DFT results

r2SCAN predicts that an Y dopant on a Si site in Si2CN4 [#41] has a Bader charge of the Y atom in charge state +3 of 2.17 e and a Bader charge of the Y atom in charge state -1 of 2.12 e.